Computed values

Q: What does r2SCAN meta-GGA give for orthorhombic Cd3Hg3SeTe5 in Pmm2, #25?
A: The mean atomic volume is 34.3 Å3/atom.

Q: What does r2SCAN meta-GGA give for orthorhombic CaO2 in Pna21, #33 (under biaxial strain of -2% in the (001) plane)?
A: The mean atomic volume is 12.1 Å3/atom.

Q: What does r2SCAN+D4 give for tetragonal SrCu2O2 in I41/amd, #141 (+2% uniaxial strain parallel to [001])?
A: The energy relative to the unstrained structure is 2.455 meV per atom and the uniaxial stress σ (positive in tension) is 2.704 GPa.

Task: estimate the r2SCAN meta-GGA result for rhombohedral ordered ScZn0.75Mg0.25 in R-3m, #166.
Answer: D(E) averaged from about 0.2 eV below to about 0.2 eV above EF 0.785 states/eV per atom

Q: What does PBEsol+SOC give for orthorhombic AlCoIrNi in Pmmm, #47?
A: The computed electronic band gap is 0.00 eV.

Task: estimate the DFT (PBEsol) result for monoclinic La2Pt2Zn in C2/m, #12.
Answer: mean atomic volume 22.0 Å3/atom

Task: estimate the rev-vdW-DF2 result for Ta3In in P4/mmm.
Answer: B0 158 GPa

Task: estimate the revTPSS result for cubic Sr3InO in Pm-3m, #221.
Answer: enthalpy of formation -1.31 eV/atom

Q: What does HSE06 hybrid DFT give for orthorhombic Ti5Pt3 in Cmmm, #65?
A: The θD from elastic constants is 276.2 K.

Task: estimate the HISS result for monoclinic CoIrPt4 in C2/m, #12.
Answer: net magnetic moment μ 0.86 μB/atom

Q: What does PET-OMat-S (machine-learned potential) give for monoclinic GaAl3N3As in Pm, #6 (-0.8% uniaxial strain parallel to [100]) (remark: without LO-TO splitting)?
A: The highest optical phonon frequency at Γ is 719 cm^-1.

Q: What does PET-OMat-S+D3(BJ) (machine-learned potential) give for monoclinic ZrO2 in C2/m, #12?
A: The highest zone-center phonon frequency of the computed cell is 803.7 cm^-1.